Computed values

Within r2SCAN meta-GGA, InNiTb (P-62m) is found to have a 5d-projected local density of states at the Fermi level per eV per terbium atom of 1.05, a 3d-projected local density of states at the Fermi level per eV per nickel atom of 0.59, a 5s-projected local density of states at the Fermi level per eV per indium atom of 0.032 and a 5p-projected local density of states at the Fermi level per eV per indium atom of 0.87.
GaCo2Mg2 (Immm) was studied in r2SCAN meta-GGA, where its 3d-projected local density of states at the Fermi level per eV per cobalt atom equals 0.50, its 4s-projected local density of states at the Fermi level per eV per gallium atom equals 0.056 and its 4p-projected local density of states at the Fermi level per eV per gallium atom equals 0.38.